Computed values

According to r2SCAN meta-GGA, V2WCr (space group #71) has a net magnetization of 0.00 μB/atom.